Formula & Case & Functional & Remark & Shortest bond length Ru-Ru [Å] & Longest bond length Ru-Ru [Å] & Bond length Ru-Cl (to the adsorbate) [Å] & Bond length Ru-Si (to the adsorbate) [Å] \\
\hline
(0001) face of ruthenium with 25% of its hcp hollows filled by oxygen in a 2×2 superstructure & surface Ru atom (bonded to 9 Ru, and to Cl and Si of the adsorbate; 1.2 Å below the adsorbate-free surface's top heavy atom) beside reacted SiH3Cl (split into ClHSi (on O and Ru) and 2 × H (on Ru)), 0.99 nm⁻² coverage & r2SCAN+rVV10 & other products may be lower & 2.57 & 2.73 & 2.50 & 2.96 \\